DFT results

1. an O vacancy with added F near the interface of SiO2 on the polar faces of 4H-SiC, 0.7 Å into the amorphous SiO2 from interface 2, the C face, (000-1), of 4H-SiC against SiO2: HISS (remark: one site in one model; its depth differs with its charge; the same calculation in HSE06 missed its lab check) (0/-1) charge transition level above the VBM of 4H-SiC 2.22 eV